DFT results

Within r2SCAN+U, lithium manganese silicate (Li2MnSiO4) (Pmn2_1, no. 31) is found to have a net spin moment of 0.00 Bohr magnetons per atom.